Formula & Space group & System & Method & Remark & Result \\
\hline
CoBO$_3$ & R$\bar{3}$c & Va$_{\mathrm{Co}}$ defect & r2SCAN with HSE06 band edges & further charges may be stable & unpaired electrons (charge 0) 3; unpaired electrons (charge -1) 2; unpaired electrons (charge -2) 1; unpaired electrons (charge -3) 0.00 \\
diamond cubic silicon & Fd$\bar{3}$m & Cl$_{\mathrm{Si}}$ defect & r2SCAN with HSE06 band edges & - & unpaired electrons (charge +2) 1; unpaired electrons (charge +1) 0.00; unpaired electrons (charge 0) 1 \\
Ba$_2$GaNbO$_6$ & Fm$\bar{3}$m & F$_{\mathrm{O}}$ defect & r2SCAN with HSE06 band edges & further charges may be stable & unpaired electrons (charge +1) 0.00; unpaired electrons (charge 0) 1 \\
high-temperature clinoenstatite (magnesium metasilicate) & - & Li$_{\mathrm{Mg}}$ defect, on the 4e position, fractional coordinates 0, 0.74, 0.25 & r2SCAN with HSE06 band edges & further charges may be stable & unpaired electrons (charge 0) 1; unpaired electrons (charge -1) 0.00 \\